Relaxed structures from a DFT study of a neutral C atom on As's site in clean GaAs(110), strained by +3.0% in its plane

They can include metastable forms and reference structures, such as a clean host or a free molecule. Learned potentials proposed many of the starting structures, and made any amorphous part.

A slab (As53CGa54H12, net moment 1 μB), relaxed in r2SCAN+rVV10 with the first 24 atoms held:
120
Lattice="12.34 0 0 0 11.6343 0 0 0 30" pbc="T T F"
H 0 0.541 6.032
H 4.113 0.541 6.032
H 8.227 0.541 6.032
H 2.057 3.846 6
H 6.17 3.846 6
H 10.283 3.846 6
H 0 6.358 6.032
H 4.113 6.358 6.032
H 8.227 6.358 6.032
H 2.057 9.663 6
H 6.17 9.663 6
H 10.283 9.663 6
As 0 1.454 7.26
As 4.113 1.454 7.26
As 8.227 1.454 7.26
Ga 2.057 2.909 7.26
Ga 6.17 2.909 7.26
Ga 10.283 2.909 7.26
As 0 7.271 7.26
As 4.113 7.271 7.26
As 8.227 7.271 7.26
Ga 2.057 8.726 7.26
Ga 6.17 8.726 7.26
Ga 10.283 8.726 7.26
Ga -0.001 5.725 9.189
Ga 4.113 5.725 9.188
Ga 8.227 5.725 9.189
Ga 0 11.542 9.189
Ga 4.113 11.54 9.186
Ga 8.227 11.542 9.189
As 2.056 4.303 9.255
As 6.17 4.303 9.255
As 10.283 4.302 9.257
As 2.056 10.119 9.256
As 6.17 10.119 9.256
As 10.283 10.118 9.257
As 0 1.389 11.169
As 4.113 1.389 11.163
As 8.227 1.389 11.169
Ga 2.056 2.813 11.204
Ga 6.171 2.813 11.204
Ga 10.283 2.813 11.208
As -0.001 7.205 11.171
As 4.113 7.206 11.168
As 8.227 7.205 11.171
Ga 2.056 8.629 11.207
Ga 6.171 8.63 11.207
Ga 10.283 8.63 11.209
Ga -0.001 5.723 13.148
Ga 4.113 5.723 13.143
Ga 8.228 5.723 13.148
Ga -0.001 11.543 13.148
Ga 4.113 11.541 13.137
Ga 8.228 11.543 13.148
As 2.056 4.298 13.164
As 6.171 4.298 13.164
As 10.283 4.298 13.17
As 2.056 10.117 13.166
As 6.171 10.117 13.166
As 10.283 10.117 13.169
As 4.113 1.388 15.108
As 8.229 1.387 15.125
As 12.338 1.387 15.125
Ga 2.055 2.813 15.127
Ga 6.172 2.813 15.127
Ga 10.283 2.817 15.139
As 4.113 7.208 15.115
As 8.229 7.205 15.123
As 12.338 7.206 15.123
Ga 2.054 8.629 15.129
Ga 6.173 8.629 15.129
Ga 10.283 8.632 15.133
As 2.054 4.312 17.082
As 6.173 4.312 17.082
As 10.283 4.308 17.105
Ga 0 5.738 17.109
Ga 4.113 5.733 17.091
Ga 8.227 5.738 17.109
As 2.053 10.117 17.091
As 6.174 10.117 17.091
As 10.283 10.11 17.104
Ga 4.113 11.535 17.075
Ga 8.23 11.545 17.106
Ga 12.337 11.545 17.106
As 4.113 1.393 19.023
Ga 2.06 2.828 19.035
Ga 6.166 2.828 19.035
As 0.005 1.383 19.079
As 8.222 1.383 19.079
Ga 10.283 2.812 19.061
As 0.011 7.19 19.103
As 4.113 7.202 19.068
As 8.216 7.19 19.103
Ga 2.066 8.643 19.061
Ga 6.16 8.643 19.061
Ga 10.283 8.626 19.072
As 2.082 4.296 21.043
As 6.144 4.296 21.043
As 2.083 10.169 21.044
As 6.143 10.169 21.044
As 10.283 10.161 21.043
Ga 4.113 0.017 21.107
As 10.283 4.31 21.055
Ga 0.013 5.718 21.125
Ga 4.113 5.74 21.075
Ga 8.214 5.718 21.126
Ga 0.018 11.566 21.103
Ga 8.209 11.566 21.103
C 4.113 1.539 22.414
Ga 2.271 2.31 22.472
Ga 5.956 2.31 22.472
Ga 2.063 8.238 22.522
Ga 6.163 8.238 22.522
Ga 10.283 8.236 22.526
Ga 10.283 2.397 22.572
As 0.101 1.241 23.189
As 8.126 1.241 23.189
As 0.006 7.077 23.19
As 4.113 7.06 23.171
As 8.221 7.077 23.19

A slab (As53CGa54H12, net moment 0.9 μB), relaxed in r2SCAN+rVV10 with the first 24 atoms held:
120
Lattice="12.34 0 0 0 11.6343 0 0 0 30" pbc="T T F"
H 0 0.541 6.032
H 4.113 0.541 6.032
H 8.227 0.541 6.032
H 2.057 3.846 6
H 6.17 3.846 6
H 10.283 3.846 6
H 0 6.358 6.032
H 4.113 6.358 6.032
H 8.227 6.358 6.032
H 2.057 9.663 6
H 6.17 9.663 6
H 10.283 9.663 6
As 0 1.454 7.26
As 4.113 1.454 7.26
As 8.227 1.454 7.26
Ga 2.057 2.909 7.26
Ga 6.17 2.909 7.26
Ga 10.283 2.909 7.26
As 0 7.271 7.26
As 4.113 7.271 7.26
As 8.227 7.271 7.26
Ga 2.057 8.726 7.26
Ga 6.17 8.726 7.26
Ga 10.283 8.726 7.26
Ga 0 5.726 9.189
Ga 4.114 5.724 9.187
Ga 8.226 5.724 9.188
Ga 0 11.542 9.19
Ga 4.113 11.543 9.19
Ga 8.227 11.543 9.19
As 2.056 4.303 9.254
As 6.17 4.301 9.258
As 10.284 4.303 9.254
As 2.057 10.12 9.256
As 6.17 10.12 9.254
As 10.283 10.12 9.256
As 0 1.391 11.168
As 4.113 1.393 11.168
As 8.227 1.393 11.168
Ga 2.055 2.816 11.206
Ga 6.17 2.815 11.216
Ga 10.285 2.815 11.206
As 0 7.209 11.167
As 4.113 7.206 11.164
As 8.227 7.206 11.165
Ga 2.057 8.632 11.211
Ga 6.17 8.63 11.205
Ga 10.283 8.632 11.21
Ga 0 5.734 13.15
Ga 4.113 5.724 13.143
Ga 8.227 5.724 13.144
Ga 0 11.546 13.15
Ga 4.113 11.546 13.147
Ga 8.227 11.545 13.148
As 2.053 4.302 13.163
As 6.17 4.299 13.18
As 10.287 4.302 13.163
As 2.056 10.122 13.167
As 6.17 10.122 13.157
As 10.284 10.122 13.167
As 0 1.377 15.13
As 4.111 1.394 15.116
As 8.229 1.395 15.116
Ga 2.052 2.815 15.132
Ga 10.289 2.814 15.132
As 0 7.221 15.119
As 4.111 7.218 15.1
As 8.228 7.218 15.1
Ga 2.062 8.644 15.142
Ga 6.17 8.639 15.125
Ga 10.278 8.644 15.141
Ga 6.17 2.812 15.157
As 2.06 4.308 17.081
As 6.17 4.33 17.095
As 10.28 4.309 17.08
Ga 0.001 5.731 17.095
Ga 4.118 5.751 17.084
Ga 8.221 5.751 17.084
As 2.084 10.122 17.113
As 6.17 10.134 17.077
As 10.256 10.122 17.113
Ga 0 11.523 17.119
Ga 4.134 11.584 17.122
Ga 8.205 11.582 17.122
Ga 2.064 2.801 19.044
Ga 10.277 2.798 19.042
Ga 6.17 8.634 19.03
As 0.001 1.367 19.072
As 4.168 1.453 19.069
As 8.171 1.455 19.067
As 0 7.218 19.054
As 4.153 7.155 19.086
As 8.188 7.153 19.088
Ga 2.095 8.62 19.081
Ga 10.245 8.619 19.079
Ga 6.169 3.082 19.227
C 6.168 4.325 20.872
As 2.134 4.362 20.959
As 10.205 4.36 20.955
Ga 4.47 5.499 21.009
Ga 7.866 5.496 21.011
Ga 0 5.722 21.044
As 6.17 10.162 21.011
As 2.092 10.152 21.058
As 10.25 10.151 21.056
Ga 0.001 11.545 21.114
Ga 4.139 11.632 21.097
Ga 8.203 11.628 21.095
Ga 6.154 2.82 22.182
Ga 2.1 8.134 22.442
Ga 10.238 8.133 22.442
Ga 2.065 2.462 22.452
Ga 10.29 2.459 22.451
Ga 6.17 8.203 22.464
As 8.118 1.509 23.035
As 4.174 6.949 23.043
As 8.165 6.947 23.044
As 0.005 1.314 23.148
As 4.224 1.493 23.058
As -0.001 7.043 23.12

A slab (As53CGa54H12, net moment 0.8 μB), relaxed in r2SCAN+rVV10 with the first 24 atoms held:
120
Lattice="12.34 0 0 0 11.6343 0 0 0 30" pbc="T T F"
H 0 0.541 6.032
H 4.113 0.541 6.032
H 8.227 0.541 6.032
H 2.057 3.846 6
H 6.17 3.846 6
H 10.283 3.846 6
H 0 6.358 6.032
H 4.113 6.358 6.032
H 8.227 6.358 6.032
H 2.057 9.663 6
H 6.17 9.663 6
H 10.283 9.663 6
As 0 1.454 7.26
As 4.113 1.454 7.26
As 8.227 1.454 7.26
Ga 2.057 2.909 7.26
Ga 6.17 2.909 7.26
Ga 10.283 2.909 7.26
As 0 7.271 7.26
As 4.113 7.271 7.26
As 8.227 7.271 7.26
Ga 2.057 8.726 7.26
Ga 6.17 8.726 7.26
Ga 10.283 8.726 7.26
Ga 0.001 5.725 9.189
Ga 4.113 5.723 9.188
Ga 8.225 5.725 9.189
Ga -0.001 11.544 9.19
Ga 4.113 11.547 9.2
Ga 8.228 11.544 9.19
As 2.057 4.301 9.254
As 6.169 4.301 9.254
As 10.283 4.304 9.253
As 2.057 10.123 9.254
As 6.17 10.123 9.254
As 10.283 10.121 9.253
As 4.113 1.387 11.192
As 8.229 1.391 11.168
As 12.337 1.391 11.168
Ga 2.058 2.812 11.208
Ga 6.169 2.812 11.208
Ga 10.283 2.821 11.209
As 0.001 7.211 11.164
As 4.113 7.211 11.16
As 8.226 7.211 11.164
Ga 2.058 8.634 11.205
Ga 6.169 8.634 11.205
Ga 10.283 8.632 11.204
Ga 0.008 5.738 13.15
Ga 4.113 5.734 13.142
Ga 8.219 5.738 13.15
Ga 8.23 11.541 13.149
Ga 12.336 11.541 13.149
As 2.057 4.31 13.154
As 6.169 4.31 13.154
As 10.283 4.316 13.163
As 2.056 10.122 13.159
As 6.17 10.122 13.159
As 10.283 10.105 13.167
Ga 4.113 11.543 13.189
As 0.007 1.392 15.109
As 8.22 1.392 15.109
Ga 2.072 2.821 15.116
Ga 6.155 2.821 15.116
Ga 10.283 2.802 15.113
As 0.028 7.209 15.131
As 4.113 7.221 15.109
As 8.198 7.209 15.131
Ga 10.283 8.607 15.136
Ga 2.08 8.672 15.15
Ga 6.147 8.672 15.15
As 4.113 1.393 15.164
As 2.097 4.248 17.107
As 6.13 4.248 17.107
As 10.283 4.3 17.06
Ga 0.03 5.687 17.095
Ga 4.113 5.717 17.073
Ga 8.197 5.687 17.095
As 10.283 10.131 17.062
As 2.113 10.202 17.089
As 6.113 10.202 17.089
Ga 0.012 11.543 17.1
Ga 8.215 11.543 17.1
Ga 4.113 0.172 17.357
As 0.077 1.417 19.028
C 4.113 1.406 18.981
As 8.149 1.417 19.028
Ga 2.409 2.6 18.987
Ga 5.818 2.6 18.987
Ga 10.283 2.807 19.016
As 0.009 7.207 19.019
As 4.113 7.214 19.03
As 8.218 7.207 19.019
Ga 10.283 8.633 19.011
Ga 2.054 8.662 19.002
Ga 6.173 8.662 19.002
Ga 4.113 0.227 20.661
As 2.105 4.292 20.895
As 6.122 4.291 20.895
As 2.114 10.248 20.909
As 6.112 10.248 20.909
As 10.283 4.346 20.975
Ga 0.04 5.725 21.017
Ga 8.186 5.725 21.017
As 10.283 10.169 20.972
Ga 0.013 11.577 21.024
Ga 8.214 11.577 21.024
Ga 4.113 5.755 21.071
Ga 10.283 8.227 22.428
Ga 2.094 8.335 22.406
Ga 6.132 8.335 22.406
Ga 2.058 2.446 22.454
Ga 6.169 2.445 22.454
Ga 10.283 2.43 22.471
As 4.113 1.225 22.947
As 0.004 1.276 23.114
As 8.223 1.276 23.114
As 0.049 7.123 23.06
As 4.113 7.146 23.11
As 8.178 7.124 23.06

A slab (As53CGa54H12, net moment 0.7 μB), relaxed in r2SCAN+rVV10 with the first 24 atoms held:
120
Lattice="12.34 0 0 0 11.6343 0 0 0 30" pbc="T T F"
H 0 0.541 6.032
H 4.113 0.541 6.032
H 8.227 0.541 6.032
H 2.057 3.846 6
H 6.17 3.846 6
H 10.283 3.846 6
H 0 6.358 6.032
H 4.113 6.358 6.032
H 8.227 6.358 6.032
H 2.057 9.663 6
H 6.17 9.663 6
H 10.283 9.663 6
As 0 1.454 7.26
As 4.113 1.454 7.26
As 8.227 1.454 7.26
Ga 2.057 2.909 7.26
Ga 6.17 2.909 7.26
Ga 10.283 2.909 7.26
As 0 7.271 7.26
As 4.113 7.271 7.26
As 8.227 7.271 7.26
Ga 2.057 8.726 7.26
Ga 6.17 8.726 7.26
Ga 10.283 8.726 7.26
Ga 0 5.73 9.191
Ga 4.116 5.722 9.189
Ga 8.224 5.722 9.189
As 6.17 10.124 9.249
Ga 0 11.543 9.188
Ga 4.115 11.544 9.19
Ga 8.225 11.544 9.19
As 2.055 4.303 9.254
As 6.17 4.295 9.271
As 10.285 4.303 9.254
As 2.057 10.123 9.251
As 10.282 10.123 9.251
As 0 1.377 11.17
As 4.113 1.395 11.164
As 8.226 1.395 11.164
Ga 2.053 2.811 11.207
Ga 6.17 2.815 11.247
Ga 10.286 2.811 11.207
As 0 7.221 11.165
As 4.115 7.214 11.157
As 8.225 7.214 11.157
Ga 2.065 8.641 11.208
Ga 6.17 8.637 11.2
Ga 10.274 8.641 11.208
Ga 0 5.714 13.128
Ga 4.129 5.732 13.135
Ga 8.211 5.732 13.135
As 2.063 4.304 13.153
As 6.17 4.304 13.21
As 10.276 4.304 13.153
As 2.086 10.117 13.175
As 6.17 10.13 13.152
As 10.254 10.117 13.175
Ga 0 11.516 13.151
Ga 4.137 11.583 13.167
Ga 8.203 11.582 13.167
As 0 1.396 15.087
As 4.17 1.472 15.117
As 8.169 1.472 15.117
Ga 2.068 2.806 15.123
Ga 10.272 2.806 15.123
As 4.156 7.145 15.142
As 8.183 7.145 15.142
As 0 7.203 15.089
Ga 2.091 8.585 15.123
Ga 6.17 8.614 15.096
Ga 10.249 8.584 15.123
Ga 6.17 3.078 15.39
As 2.136 4.335 17.036
C 6.17 4.304 17.024
As 10.203 4.335 17.036
Ga 4.466 5.5 17.048
Ga 7.873 5.501 17.048
As 2.07 10.13 17.033
As 6.17 10.137 17.034
As 10.27 10.13 17.033
Ga 4.116 11.577 17.049
Ga 8.223 11.577 17.049
Ga -0.001 5.709 17.054
Ga 0 11.539 17.052
Ga 6.169 3.086 18.667
As 4.16 7.146 18.944
As 8.179 7.146 18.944
As 0 1.404 19
As 4.169 1.478 18.962
As 8.17 1.478 18.962
Ga 2.067 2.828 18.966
Ga 10.272 2.828 18.966
As -0.001 7.208 19.004
Ga 2.093 8.599 18.954
Ga 6.169 8.629 18.987
Ga 10.245 8.599 18.954
As 6.169 4.364 20.835
As 2.061 4.36 20.946
As 10.278 4.36 20.946
As 2.089 10.177 20.905
As 6.17 10.182 20.935
As 10.25 10.177 20.905
Ga 4.139 0.002 20.98
Ga 8.2 0.002 20.98
Ga -0.001 5.77 21.036
Ga 4.13 5.783 21.019
Ga 8.209 5.783 21.019
Ga -0.001 11.566 20.999
Ga 2.056 2.444 22.432
Ga 10.283 2.444 22.432
Ga 6.169 2.466 22.357
Ga 2.069 8.289 22.432
Ga 6.169 8.283 22.448
Ga 10.27 8.289 22.432
As -0.001 1.267 23.081
As 4.128 1.305 23.078
As 8.21 1.305 23.078
As -0.001 7.144 23.092
As 4.115 7.117 23.1
As 8.223 7.117 23.1

A slab (As53CGa54H12, net moment 0.3 μB), relaxed in r2SCAN+rVV10 with the first 24 atoms held:
120
Lattice="12.34 0 0 0 11.6343 0 0 0 30" pbc="T T F"
H 0 0.541 6.032
H 4.113 0.541 6.032
H 8.227 0.541 6.032
H 2.057 3.846 6
H 6.17 3.846 6
H 10.283 3.846 6
H 0 6.358 6.032
H 4.113 6.358 6.032
H 8.227 6.358 6.032
H 2.057 9.663 6
H 6.17 9.663 6
H 10.283 9.663 6
As 0 1.454 7.26
As 4.113 1.454 7.26
As 8.227 1.454 7.26
Ga 2.057 2.909 7.26
Ga 6.17 2.909 7.26
Ga 10.283 2.909 7.26
As 0 7.271 7.26
As 4.113 7.271 7.26
As 8.227 7.271 7.26
Ga 2.057 8.726 7.26
Ga 6.17 8.726 7.26
Ga 10.283 8.726 7.26
As 2.064 4.302 9.247
As 10.275 4.303 9.246
Ga 0 5.708 9.176
Ga 4.133 5.723 9.18
Ga 8.206 5.723 9.18
As 6.17 10.126 9.247
Ga 0 11.521 9.187
Ga 4.137 11.574 9.21
Ga 8.203 11.574 9.21
As 6.17 4.293 9.283
As 2.082 10.115 9.262
As 10.257 10.115 9.262
As -0.001 1.393 11.138
As -0.001 7.203 11.139
As 4.169 1.466 11.167
As 8.169 1.466 11.167
Ga 2.067 2.801 11.199
Ga 10.271 2.801 11.199
As 4.157 7.141 11.192
As 8.181 7.141 11.192
Ga 2.091 8.582 11.198
Ga 6.169 8.61 11.176
Ga 10.246 8.582 11.198
Ga 6.169 3.07 11.455
As 2.135 4.329 13.11
C 6.169 4.294 13.094
As 10.202 4.329 13.11
Ga 4.465 5.492 13.092
Ga 7.872 5.492 13.092
Ga 12.338 5.7 13.098
As 2.07 10.123 13.11
As 6.169 10.132 13.113
As 10.267 10.123 13.11
Ga 12.338 11.529 13.098
Ga 4.115 11.571 13.097
Ga 8.223 11.571 13.097
Ga 6.168 3.083 14.742
As 12.338 1.41 15.046
As 4.166 1.482 15.011
As 8.17 1.482 15.011
Ga 2.066 2.819 15.039
Ga 10.269 2.819 15.039
As 4.159 7.153 14.986
As 8.177 7.153 14.986
As 12.338 7.215 15.044
Ga 2.092 8.593 15.033
Ga 10.244 8.592 15.033
Ga 6.168 8.625 15.068
As 6.167 4.336 16.914
As 2.061 4.333 16.995
As 10.274 4.334 16.995
Ga 12.337 5.745 17.022
Ga 4.128 5.762 17.011
Ga 8.207 5.762 17.011
As 2.083 10.144 16.968
As 10.251 10.144 16.968
As 6.168 10.16 16.996
Ga 12.337 11.543 16.996
Ga 4.133 11.611 16.977
Ga 8.202 11.611 16.978
Ga 6.167 2.855 18.882
Ga 2.062 8.686 18.949
Ga 10.272 8.686 18.949
As 4.111 1.422 18.973
As 8.224 1.422 18.973
As 12.337 1.402 18.973
Ga 2.051 2.851 18.95
Ga 10.283 2.851 18.95
As 4.111 7.246 18.979
As 8.223 7.246 18.979
As 12.337 7.253 18.976
Ga 6.167 8.682 18.96
As 2.05 4.377 20.925
As 6.167 4.374 20.871
As 10.283 4.377 20.925
As 2.056 10.195 20.934
As 6.167 10.193 20.941
As 10.277 10.195 20.934
Ga 4.112 5.793 20.995
Ga 8.222 5.793 20.996
Ga 12.337 5.804 21.001
Ga 4.113 11.616 21.004
Ga 8.221 11.616 21.004
Ga 12.337 11.611 21.012
Ga 2.05 2.472 22.427
Ga 6.166 2.478 22.393
Ga 10.283 2.473 22.429
Ga 2.055 8.281 22.429
Ga 6.166 8.279 22.434
Ga 10.278 8.281 22.43
As 4.114 1.321 23.082
As 8.218 1.322 23.081
As 12.336 1.309 23.094
As 4.111 7.113 23.087
As 8.222 7.114 23.087
As 12.336 7.122 23.092
